First-principles data

We ran PBEsol+D3(BJ) on CClN [Pmmn] and found that its computed lowest direct bandgap is 5.751 eV.

We ran r2SCAN0 on AuGaSe2 [P-4m2] and found that its computed lowest direct bandgap is 0.791 eV.

When Sn$_2$Si$_5$C [I$\bar{4}$, #82] (+1.2% (001) biaxial strain) is calculated with LMBJ, the computed lowest direct bandgap is 0.754 eV.

Experimentally, unstrained SiC (3C, F-43m) has a smallest direct gap of 6.0 eV (298 K). When 51R-SiC (ε_[0001] = +2.4%, uniaxial) is calculated with rSCAN, the computed lowest direct bandgap is 3.522 eV.

When NaCdAsO$_4$ [I$\bar{4}$, #82] is calculated with HSE, the computed lowest direct bandgap is 4.402 eV and the hole effective mass (harmonic mean over directions) is 4.681 m₀.

We ran r2SCANh on C$_{20}$H$_{16}$Br$_2$ [P$\bar{1}$, #2] (under 3 GPa pressure) and found that its computed lowest direct bandgap is 4.072 eV.

When C$_{10}$H$_8$N$_2$S$_2$ [P2$_1$/c, #14] (under 1 GPa pressure) is calculated with HSE06+D3, the computed lowest direct bandgap is 3.893 eV and the hole effective mass (harmonic mean over directions) is 1.152 m₀.

We ran HSE on PbMgZnSe$_3$ [P3m1, #156] and found that its computed lowest direct bandgap is 2.111 eV.

We ran HSE06+D3 on Na$_2$H$_{16}$SO$_{12}$ [P$\bar{1}$, #2] (+0.75% (001) biaxial strain) and found that its computed lowest direct bandgap is 7.146 eV.

We ran GLLB-SC on ZnAl2O4 spinel [Fd-3m] and found that its computed lowest direct bandgap is 6.735 eV.

When BiAsO$_4$ [I4$_1$/amd, #141] (constrained to the BiTaO$_4$ lattice) is calculated with EV93, the computed lowest direct bandgap is 3.408 eV.

When K3AuSn4 [Pmmn] is calculated with SCAN+rVV10, the computed lowest direct bandgap is 0.682 eV.